Simulation summary

Sb-for-Si substitution at the (011) twin interface in TiSi₂ with the C54 structure, one solute atom per 1.13 nm², with a the shortest axis and c the longest by RPBE (remark: not checked against measurements) → solute segregation energy to the energetically preferred site from a substitutional site in bulk TiSi₂ (negative if bound) -0.13 eV